Calculated properties

According to DFT (PBE), a Mo<sub>2</sub>WSi<sub>6</sub>(001) slab (space group #21) (13.2-Å-thick slab) (remark: doubtful: it includes the strain energy of another functional's geometry) has a specific surface energy of 1.96 J/m^2.
At the rSCAN level, Ta substituting for W in WAl4 (space group I4/m) (1 in 5) (remark: doubtful: it includes the strain energy of another functional's geometry) shows a substitution energy E<sub>sub</sub> of -0.33 eV.
According to DFT (PBEsol), Y3Al2InN6 (space group P3m1) has a theoretical VBM–CBM gap of 1.27 eV.
According to DFT-LDA, a trigonal tellurium(0001) slab (5.9-Å-thick slab) has an electron affinity of 5.19 eV. As measured, Te (P3121) has an electron affinity of 4.44 eV (298 K).
According to DFT-LDA, LiCaP (space group P-62m) (remark: doubtful: it includes the strain energy of another functional's geometry) has a ΔH<sub>f</sub> of -1.13 eV per atom.
According to HSE06@PBE, SnS2 (space group Fd-3m) has a theoretical widest DOS gap near the Fermi level E<sub>F</sub> of 1.971 eV and a theoretical E<sub>LUMO</sub> − E<sub>HOMO</sub> of 1.971 eV. Experiment gives SnS2 (P-3m1) a band gap of 2.31 eV.
According to DFT-LDA, a neutral S antisite on the Ti site (S<sub>Ti</sub>) in 1T-titanium(IV) sulfide (space group #164) (simulation box of 27 atoms) (remark: doubtful: the average over energy may be far from the value at the Fermi level itself, and can even change the other way) has a density of states N(E) averaged over approximately E<sub>F</sub> ± 0.4 eV of 0.192 states/eV per atom.
At the DFT-LDA level, a NiZrSi<sub>2</sub>(010) slab (space group #31) (17.2-Å-thick slab) shows a specific surface energy of 2.54 J/m^2.
According to DFT (PBE), SnAgIn<sub>2</sub> (space group #123) has a length of lattice vector a of 3.331 Å, a unit-cell edge length c of 8.815 Å, a calculated density of 7.745 g/cm^3, an average nearest-neighbor distance ⟨d<sub>NN</sub>⟩ of 3.123 Å and a minimum distance between any two atoms of 3.054 Å.
At the DFT (PBE) level, N on the O site (N<sub>O</sub>) (next to 3 Ga) in AlGaO<sub>3</sub> (space group #8) (5.56% N doping) shows a net spin magnetic moment per cell of 1 μB and a maximum site-projected spin moment of 0.928 μB.
At the DFT (PBEsol) level, neutral interstitial B (B<sub>i</sub>) in C15 Zn<sub>2</sub>Hf (supercell size: 24 atoms, chemical potential limit: Zn-rich) shows a formation energy of 1.39 eV.
At the DFT (PBEsol) level, the (001) surface plane of caesium telluride (Cs<sub>2</sub>Te) (space group #62) (5.7-Å-thick slab) shows an average nearest-neighbor distance ⟨d<sub>NN</sub>⟩ of 3.596 Å, a film thickness measured between the outermost atomic centers of 3.579 Å and a minimum distance between any two atoms of 3.589 Å.